## sulvanite Cu3NbTe4 (space group P-43m)
r2SCAN results
electronic dielectric permittivity εel (r2SCAN meta-GGA): 8.96

## niobium tungsten molybdenum oxide (Nb2WMo2O14) (space group Cm), (010) surface plane
r2SCAN+rVV10 results
remark: the crystal distorts in a learned potential
ionisation energy I at the semilocal level: 8.66 eV
depth of the conduction band minimum below the vacuum level in semilocal DFT: 6.53 eV

## Al2GeO5 (space group Cc)
HSE06 results
calculated Eg^dir: 6.13 eV
calculated band gap with SOC: 6.13 eV
D_calc: 4.78 g/cm^3
energy relative to competing phases: 37 meV per atom

## W-Pt compound WPt3 (space group R-3m)
r2SCAN results
atomic volume: 15 Å^3/atom

## tantalum tungsten rhenium nitride (Ta3W12ReN24) (space group P-31m), rich: N
r2SCAN results
surface energy γ of the lowest-energy face in its most stable termination at the nitrogen-rich limit: 1.45 J m-2
work function Φ for the most stable facet and termination at the N-rich limit: 6.62 eV

## CaSnN2 (space group Pna21)
HSE06 results
enthalpy of formation: -0.4 eV per atom

## cobalt nickel silicide (Co3NiSi4) (space group P2_1)
r2SCAN results
atomic volume: 11 Å^3/atom

## Ca4Ge2S3 (space group P-3m1), neutral S vacancy
r2SCAN+rVV10 results
change in total cell magnetization due to one vacancy: 0.00 μB

## yttrium cobalt silicide (Y3CoSi5) (space group P-62m)
r2SCAN+rVV10 results
enthalpy of formation: -0.6 eV per atom

## ordered Cd0.5Zn0.5SnN2 (space group Pmn2_1)
r2SCAN+rVV10 results
D_calc: 6.82 g/cm^3
energy relative to competing phases: 51 meV per atom
cohesive energy (E_coh): 3.68 eV per atom

## YSi (space group I41/amd), (110) surface
r2SCAN+rVV10 results
WF: 3.6 eV

## Zr3NbCu8Si8 (space group P4/mmm)
r2SCAN results
rigidity modulus: 66 GPa
Young's modulus E: 174 GPa

## Mg-Al compound Mg2Al (space group Fddd)
r2SCAN results
B0: 49 GPa

## scandium gallium oxide (Sc3GaO6) (space group R-3)
HSE06 results
calculated Eg^dir: 6.38 eV
D_calc: 4.40 g/cm^3
energy relative to competing phases: 13 meV per atom

## La-Pd-Cu compound LaPd5Cu2 (space group I4/mmm)
r2SCAN results
net magnetization: 0.0 μ_B/atom

## ordered Ga0.5Al0.5N(100) surface (space group P-4m2)
r2SCAN results
surface energy σ: 2.3 J m-2

## Tl2Si4O9(10-10) surface (space group P6_3/m)
r2SCAN results
ionisation energy I at the semilocal level: 6.08 eV
depth of the conduction band minimum below the vacuum level in semilocal DFT: 2.38 eV

## lanthanum oxide (La2O) (space group P4/mmm), (110) surface plane
r2SCAN results
WF: 2.4 eV

## Ta-Ni compound Ta8Ni23 (space group P-4m2), spin polarization neglected
r2SCAN results
atomic volume: 12 Å^3/atom

## AgSc31Se32S16 (space group P-1)
r2SCANh results
calculated Eg^dir: 0.93 eV
calculated band gap with SOC: 0.79 eV
D_calc: 4.05 g/cm^3
energy relative to competing phases: 23 meV per atom

## scandium tantalum tungsten carbide (ScTa2WC4) (space group P4/mmm)
r2SCAN results
net magnetization: 0.0 μ_B/atom

## BaLaZr3Os2SnS (space group P4/nmm)
PBEsol results
B0: 86 GPa

## GeSi7 (space group P21)
r2SCAN+rVV10 results
net magnetization: 0.0 μ_B/atom

## K6Si2H5S4F (space group P21)
HSEsol results
atomic volume: 22 Å^3/atom